Calculated properties

r2SCAN gives NaLiMnO₂ (#156) a largest atomic moment of 3.85 μB, a magnetisation of 0.00 T and a lead of parallel spins over the best other order of -164 meV per magnetic atom. PBE gives TiFe6Co3 (Cmmm) a largest atomic moment of 2.63 μB, a magnetisation of 1.83 T, a size of the spin polarisation at Fermi level of 20 % and a lead of parallel spins over the best other order of 89 meV per magnetic atom. r2SCAN gives NaFeSiF₇ (#12) (remark: the magnetic order is undecided) a largest atomic moment of 3.41 μB, a magnetisation of 0.00 T and a lead of parallel spins over the best other order of -0.4 meV per magnetic atom. r2SCAN gives Y₂FeRh₃ (#194) a largest atomic moment of 3.21 μB, a magnetisation of 0.00 T, a size of the spin polarisation at Fermi level of 0.0 % and a lead of parallel spins over the best other order of -36 meV per magnetic atom. r2SCAN predicts that Ba3Fe8Ge2As6 (Amm2) has a largest atomic moment of 2.90 μB, a magnetisation of 0.00 T and a lead of parallel spins over the best other order of -200 meV per magnetic atom. r2SCAN+rVV10 gives Fe₂Co₃RuSi₂ (#115) a largest atomic moment of 3.10 μB, a magnetisation of 1.40 T, a size of the spin polarisation at Fermi level of 84 % and a lead of parallel spins over the best other order of 81 meV per magnetic atom. r2SCAN+rVV10 predicts that KVMo₂O₈ (#164) (remark: the magnetic order is undecided) has a largest atomic moment of 1.37 μB and a magnetisation of 0.00 T. r2SCAN+rVV10 predicts that NaVS₂ (#8) has a largest atomic moment of 1.77 μB, a magnetisation of 0.33 T and a lead of parallel spins over the best other order of 1 meV per magnetic atom. r2SCAN predicts that Mn₂RuPd₉ (#65) has a largest atomic moment of 4.21 μB, a magnetisation of 0.90 T, a size of the spin polarisation at Fermi level of 52 % and a lead of parallel spins over the best other order of 21 meV per magnetic atom. r2SCAN predicts that KCuMnTe2 (P4/nmm) has a largest atomic moment of 4.10 μB, a magnetisation of 0.00 T, a size of the spin polarisation at Fermi level of 0.0 % and a lead of parallel spins over the best other order of -192 meV per magnetic atom. r2SCAN+U+rVV10 predicts that K₂NiCoCl₆ (#11) (remark: the magnetic order is undecided) has a largest atomic moment of 2.66 μB, a magnetisation of 0.05 T and a lead of parallel spins over the best other order of -1 meV per magnetic atom. r2SCAN+U+rVV10 predicts that W2Br3Cl3 (P-62m) has a largest atomic moment of 1.85 μB, a magnetisation of 0.00 T and a lead of parallel spins over the best other order of -227 meV per magnetic atom. r2SCAN predicts that layered LiVO2 (R-3m) has a largest atomic moment of 1.41 μB and a magnetisation of 0.00 T. r2SCAN+U predicts that NiRhO(AsO4) (C2/c) has a largest atomic moment of 1.69 μB, a magnetisation of 0.00 T and a lead of parallel spins over the best other order of -8.6 meV per magnetic atom. r2SCAN predicts that MnVO₃ (#9) has a largest atomic moment of 3.76 μB, a magnetisation of 1.37 T, a size of the spin polarisation at Fermi level of 100 % and a lead of parallel spins over the best other order of 13.6 meV per magnetic atom. HSE06 predicts that KCoO₂ (#129) has a largest atomic moment of 2.76 μB, a magnetisation of 0.00 T and a lead of parallel spins over the best other order of -100 meV per magnetic atom.